When the reaction Si-O + HF → Si-F + H-O of one molecule with one Si-O bond in organosilicate glass (SiCOH) with one methyl group to each Si (modelled as Si22C22O33H66) (at one 1.63 Å bond picked for a low product, with the attacked Si bonded to 3 O and 1 C, and the leaving O to 2 Si at an angle of 135° to the bond) is calculated with PBE0-D3(BJ) on r²SCAN+rVV10 geometries (remark: the glass is a bond-switching model), the theoretical band gap at Γ of the host cell before the molecule is added is 7.66 eV, the theoretical E_g(Γ) of the cell in the reactant complex is 7.64 eV, the theoretical E_g (Γ point, TS) is 7.64 eV and the theoretical Γ-point band gap of the product supercell is 7.63 eV.
When the reaction Si-O + H2S → Si-SH + H-O of one molecule with one Si-O bond in organosilicate glass (SiCOH) with two methyl groups to three Si (modelled as Si27C18O45H54) (at one 1.62 Å bond picked as typical, with the attacked Si bonded to 4 O, and the leaving O to 2 Si at an angle of 139° to the bond) is calculated with PBE0-D3(BJ) on r²SCAN+rVV10 geometries (remark: the glass is a bond-switching model), the theoretical band gap at Γ of the host cell before the molecule is added is 7.97 eV, the theoretical E_g(Γ) of the cell in the reactant complex is 6.71 eV, the theoretical E_g (Γ point, TS) is 6.36 eV and the theoretical Γ-point band gap of the product supercell is 6.77 eV.
When the reaction Si-Si + NH3 → Si-NH2 + H-Si of one molecule with one Si-Si bond in hydrogenated amorphous silicon carbide (SiC:H) with 42% H (modelled as Si40C44H60) (at one 2.21 Å bond picked as typical, with the attacked Si bonded to 1 H, 2 C and 1 Si, and the leaving Si to 3 C and 1 Si at angles of 88°, 100° and 115° to the bond) is calculated with PBE0-D3(BJ) on r²SCAN+rVV10 geometries (remark: the glass is a bond-switching model; the attacked bond doesn't fully break), the theoretical E_g (Γ point, TS) is 4.31 eV and the theoretical Γ-point band gap of the product supercell is 4.18 eV.
When the reaction Si-N + NH3 → Si-NH2 + H-N of one molecule with one Si-N bond in hydrogenated amorphous silicon carbonitride (SiCN:H) with 39% H (modelled as Si36N22C28H54) (at one 1.72 Å bond picked as typical, with the attacked Si bonded to 3 N and 1 C, and the leaving N to 1 H and 2 Si at angles of 118° and 128° to the bond) is calculated with PBE0-D3(BJ) on r²SCAN+rVV10 geometries (remark: the glass is a bond-switching model), the theoretical band gap at Γ of the host cell before the molecule is added is 5.67 eV, the theoretical E_g(Γ) of the cell in the reactant complex is 5.61 eV and the theoretical Γ-point band gap of the product supercell is 5.74 eV.
We ran PBE0-D3(BJ) on r²SCAN+rVV10 geometries on the reaction Al-O + H2O → Al-OH + H-O of one molecule with one Al-O bond in amorphous phase of Zr2Al2O7 (at one 1.81 Å bond picked as typical, with the attacked Al bonded to 5 O, and the leaving O to 1 Al and 2 Zr at angles of 112° and 133° to the bond) (remark: a learned potential made the glass; the attacked bond doesn't fully break) and found that its theoretical Γ-point band gap of the product supercell is 5.79 eV.
We ran PBE0-D3(BJ) on r²SCAN+rVV10 geometries on the reaction Si-O + H2 → Si-H + H-O of one molecule with one Si-O bond in organosilicate glass (SiCOH) with 25% of the bridging O atoms replaced by CH2 (Si32C16O48H32 supercell) (at one 1.63 Å bond picked for a low transition state, with the attacked Si bonded to 3 O and 1 C, and the leaving O to 2 Si at an angle of 127° to the bond) (remark: the glass is a bond-switching model) and found that its theoretical band gap at Γ of the host cell before the molecule is added is 7.17 eV, its theoretical E_g(Γ) of the cell in the reactant complex is 7.21 eV and its theoretical Γ-point band gap of the product supercell is 7.23 eV.
We ran PBE0-D3(BJ) on r²SCAN+rVV10 geometries on the reaction P-O + H2O → P-OH + H-O of one molecule with one P-O bond in Si28B6P4O75 model of BPSG with three B and two P for every 14 Si (at one 1.58 Å bond picked for a low transition state, with the attacked P bonded to 4 O, and the leaving O to 1 P and 1 Si at an angle of 131° to the bond) (remark: the glass is a bond-switching model; the highest of 3 saddles; the H passes by way of another atom; a higher saddle may lie on the way) and found that its theoretical E_g (Γ point, TS) is 7.26 eV.
We ran PBE0-D3(BJ) on r²SCAN+rVV10 geometries on the reaction Ta-O + H2 → Ta-H + H-O of one molecule with one Ta-O bond in amorphous phase of Ta2O5 (at one 1.92 Å bond picked for a low transition state, with the attacked Ta bonded to 5 O, and the leaving O to 2 Ta at an angle of 132° to the bond) (remark: a learned potential made the glass; reducing the cations instead may be far more favourable; the attacked bond doesn't fully break) and found that its theoretical E_g (Γ point, TS) is 4.82 eV and its theoretical Γ-point band gap of the product supercell is 4.25 eV.
We ran PBE0-D3(BJ) on r²SCAN+rVV10 geometries on the reaction Hf-N + NH3 → Hf-NH2 + H-N of one molecule with one Hf-N bond in amorphous phase of Hf2Si2O5N2 (at one 2.38 Å bond picked as typical, with the attacked Hf bonded to 4 O and 2 N, and the leaving N to 2 Si and 2 Hf at angles of 94°, 96° and 141° to the bond) (remark: a learned potential made the glass) and found that its theoretical band gap at Γ of the host cell before the molecule is added is 4.96 eV, its theoretical E_g(Γ) of the cell in the reactant complex is 4.88 eV and its theoretical Γ-point band gap of the product supercell is 4.95 eV.
When the reaction B-O + HF → B-F + H-O of one molecule with one B-O bond in BSG (Si30B8O72, B:Si = 4:15) (at one 1.36 Å bond picked as typical, with the attacked B bonded to 3 O, and the leaving O to 1 B and 1 Si at an angle of 145° to the bond) is calculated with PBE0-D3(BJ) on r²SCAN+rVV10 geometries (remark: the glass is a bond-switching model), the theoretical band gap at Γ of the host cell before the molecule is added is 8.25 eV and the theoretical E_g(Γ) of the cell in the reactant complex is 8.22 eV.
When the reaction Si-O + HF → Si-F + H-O of one molecule with one Si-O bond in amorphous Al2SiO5 (at one 1.63 Å bond picked as typical, with the attacked Si bonded to 4 O, and the leaving O to 2 Si at an angle of 170° to the bond) is calculated with PBE0-D3(BJ) on r²SCAN+rVV10 geometries (remark: a learned potential made the glass; the highest of 2 saddles), the theoretical E_g (Γ point, TS) is 6.46 eV.
We ran PBE0-D3(BJ) on r²SCAN+rVV10 geometries on the reaction Si-O + H2O → Si-OH + H-O of one molecule with one Si-O bond in SiCO glass without hydrogen (carbon content 9 at.%, represented by Si42C10O64) (at one 1.63 Å bond picked as typical, with the attacked Si bonded to 3 O and 1 C, and the leaving O to 2 Si at an angle of 139° to the bond) (remark: the glass is a bond-switching model; the highest of 3 saddles) and found that its theoretical E_g (Γ point, TS) is 6.97 eV.
When the reaction Y-O + H2O → Y-OH + H-O of one molecule with one Y-O bond in amorphous Y2Si2O7 (at one 2.31 Å bond picked as typical, with the attacked Y bonded to 7 O, and the leaving O to 1 Si and 2 Y at angles of 87° and 127° to the bond) is calculated with PBE0-D3(BJ) on r²SCAN+rVV10 geometries (remark: a learned potential made the glass; the highest of 2 saddles; the H passes by way of another atom; the attacked bond doesn't fully break), the theoretical E_g (Γ point, TS) is 6.42 eV.
We ran r²SCAN+rVV10 on the reaction Hf-O + H2 → Hf-H + H-O of one molecule with one Hf-O bond in amorphous phase of HfO2 (at one 2 Å bond picked as typical, with the attacked Hf bonded to 5 O, and the leaving O to 4 Hf at angles of 102°, 108° and 123° to the bond) (remark: a learned potential made the glass; the attacked bond doesn't fully break; a higher saddle may lie on the way) and found that its theoretical E_g (Γ point, TS) is 4.07 eV.
When the reaction Si-O + HCl → Si-Cl + H-O of one molecule with one Si-O bond in a-SiO2 (1 OH per 6 Si, Si36O75H6 supercell) (at one 1.64 Å bond picked as typical, with the attacked Si bonded to 4 O, and the leaving O to 2 Si at an angle of 132° to the bond) is calculated with PBE0-D3(BJ) on r²SCAN+rVV10 geometries (remark: the glass is a bond-switching model), the theoretical band gap at Γ of the host cell before the molecule is added is 8.26 eV, the theoretical E_g(Γ) of the cell in the reactant complex is 7.84 eV and the theoretical Γ-point band gap of the product supercell is 7.84 eV.
When the reaction Al-O + H2O → Al-OH + H-O of one molecule with one Al-O bond in amorphous phase of MgAl2O4 (at one 1.78 Å bond picked as typical, with the attacked Al bonded to 4 O, and the leaving O to 3 Al at angles of 112° and 117° to the bond) is calculated with PBE0-D3(BJ) on r²SCAN+rVV10 geometries (remark: a learned potential made the glass; the attacked bond doesn't fully break; a higher saddle may lie on the way), the theoretical E_g (Γ point, TS) is 5.85 eV.